| Crystal | Case | Method | Remark | Result |
|---|---|---|---|---|
| F occupying the oxygen site in amorphous 4:2:3 In-Ga-Zn oxide | mean across sites | HSE06 + transition-state theory with r²SCAN prefactors | a learned potential made the glass; not checked against measurements; a lower hop is often missed; one hop doesn't show how mobile it is | log₁₀ of the minimum-barrier F site-to-site hop rate (per s), charge +1, at 100 °C -9.2; log₁₀ of the minimum-barrier F site-to-site hop rate (per s), charge +1, at 250 °C -2.8; log₁₀ of the minimum-barrier F site-to-site hop rate (per s), charge +1, at 400 °C 0.8 |
| an interstitial H2 molecule in amorphous Ga-Zn oxide (Ga:Zn = 1:5) | mean over sites beside voids | HSE06 (relaxed in HSE06) + transition-state theory with r²SCAN prefactors | a learned potential made the glass; not checked against measurements | log₁₀(k/s⁻¹) of the lowest-barrier H₂ migration hop at 100 °C, q = 0 0.3; log₁₀(k/s⁻¹) of the lowest-barrier H₂ migration hop at 250 °C, q = 0 3.7; log₁₀(k/s⁻¹) of the lowest-barrier H₂ migration hop at 400 °C, q = 0 5.6 |
| an interstitial O2 molecule in amorphous In-Ga-Zn oxide (In:Ga:Zn = 4:1:1) | mean over sites beside voids | HISS + transition-state theory with r²SCAN prefactors | a learned potential made the glass; not checked against measurements; it may sooner change its charge at most sites; a lower hop is often missed; one hop doesn't show how mobile it is | log₁₀(k/s⁻¹) of the lowest-barrier O₂ migration hop at 100 °C, q = 0 -11.1; log₁₀(k/s⁻¹) of the lowest-barrier O₂ migration hop at 250 °C, q = 0 -4.4; log₁₀(k/s⁻¹) of the lowest-barrier O₂ migration hop at 400 °C, q = 0 -0.8 |
| O vacancy occupied by two H in amorphous In-Ga oxide with In:Ga = 1:5 | mean across sites | DD-PBE0 + transition-state theory with r²SCAN prefactors | a learned potential made the glass; not checked against measurements | log10 of the per-second rate, lowest barrier, for 2 M–H → M–H + hydroxyl at charge 0 and 100 °C -1.7; log10 of the per-second rate, lowest barrier, for 2 M–H → M–H + hydroxyl at charge 0 and 250 °C 2.5; log10 of the per-second rate, lowest barrier, for 2 M–H → M–H + hydroxyl at charge 0 and 400 °C 4.9 |